First-principles data

According to r²SCAN on r²SCAN+rVV10 geometries, reacted hexafluoroacetylacetone (enol) (split into C5HF6O2 (on Y) and H (on O)) on fluorinated bixbyite Y₂O₃(111) surface (3.1 bridging F/nm²) (coverage = 0.52/nm2) (remark: other products may be lower) has a vacuum-level shift upon adsorption (vs. the adsorbate-free surface) of 0.12 eV.
At the r²SCAN+rVV10 level, a neutral Ca atom on Ga's site in H-terminated GaN(000-1) (H coverage of 3/4 monolayer, surface supercell of 1.05 nm²) (remark: the polar slab has an unscreened field) shows a ⟨d(Ca–host)⟩ for Ca in atomic layer 2 of 2.25 Å and a mean bond length ⟨d(Ca–host)⟩ for Ca at a site in the 6th atomic layer of 2.22 Å.
According to r²SCAN, titanium-doped β-Ga₂O₃ (C2/m) at a doping level of 6.3×10²⁰ cm⁻³ (1.67% of the gallium sites) (ordered neutral dopant array, site with 6 oxygen neighbours, undoped r2SCAN cell) (remark: the same calculation in HSE06 missed its lab check; dopant states pin the Fermi level, so the carrier count is an estimate) has a relative change in optical effective mass due to spin-orbit coupling for the undoped host with rigid bands at the same electron density of 0.0 %.
At the G0W0@ωB97X-D3(BJ)//ωB97X-D3(BJ) level, gaseous Ni(OH)(Me-amd) (name: (N,N'-dimethylacetamidinato)(hydroxo)nickel) (remark: not checked against measurements) shows a negative of the energy of occupied level 7 relative to vacuum, counted from the highest, degenerate levels grouped of 10.7 eV, a negative of the energy of occupied level 8 relative to vacuum, counted from the highest, degenerate levels grouped of 10.8 eV, a negative of the energy of occupied level 9 relative to vacuum, counted from the highest, degenerate levels grouped of 11.0 eV, a negative of the energy of occupied level 10 relative to vacuum, counted from the highest, degenerate levels grouped of 11.4 eV, a negative of the energy of occupied level 11 relative to vacuum, counted from the highest, degenerate levels grouped of 11.5 eV and a negative of the energy of occupied level 12 relative to vacuum, counted from the highest, degenerate levels grouped of 11.8 eV.